Compound; System; Theory; Remark; Result
bare Cu(111) surface; "surface Cu atom (bonded to 9 Cu, and to Sb of the adsorbate; level with the adsorbate-free surface's top heavy atom) beside intact adsorbed SbCl3, 1.14 nm⁻² coverage"; PBEsol ΔSCF on r²SCAN+rVV10 geometries; "its lab check passed, but had no case like this; at best metastable, as a reacted form is lower"; "core-level Cu 2p3/2 binding energy (from the Fermi level, calibrated to one measured line) 933.09 eV; core-level Cu 2p3/2 binding-energy shift (relative to the substrate's own line) 0.28 eV"
bare Cu2O(111); "surface Cu atom (bonded to O, and to Cl of the adsorbate; 0.6 Å below the adsorbate-free surface's top heavy atom) beside reacted HCl (split into Cl (on Cu) and H (on O)), coverage 0.81 per nm²"; HSE06 ΔSCF on r²SCAN+rVV10 geometries; "its lab check passed, but had no case like this; another termination may be more stable; the surface is metastable, as it has a lower form; includes a rearrangement of the slab; its calibration, in a metal, may not carry over; other products may be lower; less sure for a transition metal in a compound"; core-level Cu 2p3/2 binding energy (from the vacuum level of the adsorbate-free surface, calibrated to one measured line) 937.66 eV